First-principles data

According to PBE0-D3(BJ)/SMD//B3LYP-D4, the wet-chemical oxidation of the Ge-Ge bond in a GeF3-GeH3 cluster representing germanium by aqueous HO2⁻ (with 3 extra water molecules treated explicitly, 1 mol L⁻¹ etchant, oxidation via a multistep mechanism) (remark: this method missed its lab check; in ωB97M-V/SMD it lies below a neighboring minimum, so is no barrier from that side) has a relative free energy of TS2 at 25 °C (Ge-O bond formation, separated reactants taken as zero) of -20.8 kJ/mol and a G(TS4) − G(separated reactants) at 25 °C (TS4 involving 2 H transfers) of 3.1 kJ/mol.

According to r²SCAN-D4/SMD//B3LYP-D4, the aqueous cleavage of the Si-O bond of Si(SiH3)3-OH (a cluster model of silicon) by HF2⁻ (microsolvated by 3 extra waters, 1 mol/L etchant, associative route) (remark: this method missed its lab check; in ωB97M-V/SMD it lies below a neighboring minimum, so is no barrier from that side) has a Gibbs free energy ΔG at 25 °C of the second transition state, in which the Si–O bond breaks and H is transferred, referenced to infinitely separated reactants of 36.8 kJ/mol.

At the DLPNO-CCSD(T)/CBS//B3LYP-D4 plus ωB97M-V/SMD solvation level, the aqueous cleavage of the Si-Cl bond of Si(SiH3)3-Cl (a cluster model of silicon after a halogen's etch) by F⁻ (3 further explicit waters, etchant at 1 mol/L, associative path) (remark: this method missed its lab check; no saddle was found, so a constrained structure stands in for it) shows a free energy of the second transition state (Si–Cl bond breaking) relative to the isolated reactants at 25 °C of 27.5 kJ/mol.

At the ωB97M-V/SMD//B3LYP-D4 level, aqueous-phase Si–C bond cleavage by H2O in a Si(CH3)2(OH)-CH3 cluster model of low-k organosilicate glass (3 further explicit waters, in pure water, dissociative path) (remark: this method missed its lab check; no saddle was found, so a constrained structure stands in for it) shows a G_rel of TS2 (Si–O forming, 3 × H transfer, 25 °C, zero at isolated reactants) of 115.0 kJ/mol.

At the LC-ωPBE-D3(BJ)/SMD//B3LYP-D4 level, the aqueous cleavage of the Si-O bond of Si(OSiH3)F2-OSiH3 (a cluster model of SiO2) by water (helped by H3PO4) (3 further explicit waters, etchant at 1 mol/L, associative path) (remark: this method missed its lab check; in ωB97M-V/SMD it lies below a neighboring minimum, so is no barrier from that side) shows a G_rel of the 2nd TS (H transfer, 25 °C, reference: reactants at infinite separation) of 42.0 kJ/mol, a Gibbs free energy change at 25 °C from the isolated reactants to the third transition state (transfer of hydrogen) of 39.8 kJ/mol and a TS4 Gibbs energy ΔG referenced to the separate reactants at 25 °C (Si–O bond rupture) of 56.4 kJ/mol.

At the PBE0-D3(BJ)/SMD//B3LYP-D4 level, the aqueous cleavage of the Si-N bond of Si(OH)3-N(SiH3)2 (a cluster model of silicon nitride) by water (helped by HF) (3 further explicit waters, etchant at 1 mol/L, associative path) (remark: this method missed its lab check; in ωB97M-V/SMD it lies below a neighboring minimum, so is no barrier from that side) shows a Gibbs free energy ΔG at 25 °C of the second transition state, in which the Si–N bond breaks and H is transferred, referenced to infinitely separated reactants of 57.4 kJ/mol.

At the ωB97M-V/SMD//B3LYP-D4 level, the aqueous cleavage of the Si-O bond of Si(OSiH3)3-OH (a cluster model of SiO2) by HF with acetic acid (3 further explicit waters, etchant at 1 mol/L, its parts already together, associative path) (remark: this method missed its lab check; in ωB97M-V/SMD it lies below a neighboring minimum, so is no barrier from that side) shows a G_rel of the 2nd TS (H transfer, 25 °C, reference: reactants at infinite separation) of 39.0 kJ/mol.

According to ωB97M-V/SMD//B3LYP-D4, aqueous-phase oxidation by the HO2⁻ anion of the Si–H bond in SiGe modeled as a Si(GeH3)3–H cluster (with 3 extra water molecules treated explicitly, 1 mol L⁻¹ etchant, oxidation via a multistep mechanism) (remark: this method missed its lab check; probably too high, as this functional overestimates saddles with a long O-O bond) has a G_rel of TS2 (H–O formation, Si–H and O–O scission, 25 °C, zero at isolated reactants) of 94.2 kJ/mol.

According to r²SCAN-D4/SMD//B3LYP-D4, the aqueous cleavage of the Si-O bond of Si(OH)2-O in the ring Si(OH)2O(SiH2O)4 (a cluster model of SiO2) by water (3 further explicit waters, in pure water, associative path) (remark: this method missed its lab check; in ωB97M-V/SMD it lies below a neighboring minimum, so is no barrier from that side) has a G(TS2, 2 H transfers) − G(separated reactants) at 25 °C of 62.6 kJ/mol, a Gibbs free energy change at 25 °C from the isolated reactants to the third transition state (transfer of hydrogen) of 63.0 kJ/mol and a TS4 Gibbs energy ΔG referenced to the separate reactants at 25 °C (Si–O bond rupture) of 67.1 kJ/mol.

At the ωB97M-V/SMD//B3LYP-D4 level, the aqueous cleavage of the Si-O bond of Si(OH)2-O in the ring Si(OH)2O(Si(OH)2O) (a cluster model of strained SiO2) by water (helped by H3PO4) (microsolvated by 3 extra waters, 1 mol/L etchant, associative route) (remark: this method missed its lab check; in ωB97M-V/SMD it lies below a neighboring minimum, so is no barrier from that side) shows a G_rel of the 2nd TS (H transfer, 25 °C, reference: reactants at infinite separation) of 22.9 kJ/mol and a Gibbs free energy of TS3 (Si-O bond cleavage and H transfer) relative to the separated reactants at 25 °C of 15.5 kJ/mol.

At the ωB97M-V/C-PCM//B3LYP-D4 level, hydrolytic Si–N scission by liquid H2O in a Si(OH)3-NH2 cluster representing silicon nitride (6 additional explicit water molecules, pure water, associative mechanism) (remark: this method missed its lab check; in ωB97M-V/SMD it lies below a neighboring minimum, so is no barrier from that side) shows a G_rel of the 2nd TS (H transfer, 25 °C, reference: reactants at infinite separation) of 47.9 kJ/mol and a Gibbs energy ΔG of transition state 3 (involving 2 hydrogen transfers) at 25 °C referenced to the reactants at infinite separation of 48.2 kJ/mol.

According to r²SCAN-D4/SMD//B3LYP-D4, the H3PO4-assisted SiF3-N(SiH3)2 + H2O reaction (aqueous Si–N cleavage, silicon nitride cluster model) (microsolvated by 3 extra waters, 1 mol/L etchant, associative route) (remark: this method missed its lab check; in ωB97M-V/SMD it lies below a neighboring minimum, so is no barrier from that side) has a G(TS2, 2 H transfers) − G(separated reactants) at 25 °C of 15.1 kJ/mol.